Computed values

With r2SCAN, we obtain for CoAl2Si (P2_1/m, No. 11) a mass density of 4.39 g/cm³, a signed distance to the hull of all other phases (positive above) of 21 meV atom⁻¹, a cohesion energy of 4.48 eV/atom and a D(EF) of 0.26 per eV per atom.
Calculations on LaCu5Si (P-1, No. 2) with r2SCAN yield a mass density of 7.30 g/cm³, a signed distance to the hull of all other phases (positive above) of 26 meV atom⁻¹, a cohesion energy of 4.28 eV/atom and a D(EF) of 0.32 per eV per atom.
Calculations on Hf2MoO5 (P-1) with r2SCAN yield a mass density of 8.99 g/cm³, a signed distance to the hull of all other phases (positive above) of 249 meV atom⁻¹ and a cohesion energy of 7.07 eV/atom.
Calculations on BiCuSe2 (P3m1, No. 156) with r2SCAN+rVV10 yield a mass density of 7.41 g/cm³, a signed distance to the hull of all other phases (positive above) of 26 meV atom⁻¹ and a cohesion energy of 3.33 eV/atom.
With r2SCAN+rVV10, we obtain for Sc3BSe6 (C2/m, No. 12) a mass density of 4.39 g/cm³, a signed distance to the hull of all other phases (positive above) of 84 meV atom⁻¹ and a cohesion energy of 4.96 eV/atom.
With r2SCAN+rVV10, we obtain for ilmenite-type TiSnO3 (R-3, No. 148) a mass density of 4.69 g/cm³, a signed distance to the hull of all other phases (positive above) of 27 meV atom⁻¹ and a cohesion energy of 5.97 eV/atom.
Calculations on La2YRuO6 (P2_1/c, No. 14) with r2SCAN yield a mass density of 6.77 g/cm³, a signed distance to the hull of all other phases (positive above) of 84 meV atom⁻¹ and a cohesion energy of 6.57 eV/atom.
Calculations on Hf2Si3 (Pmmn, No. 59) with r2SCAN yield a mass density of 8.89 g/cm³, a cohesion energy of 6.02 eV/atom and a D(EF) of 0.311 per eV per atom.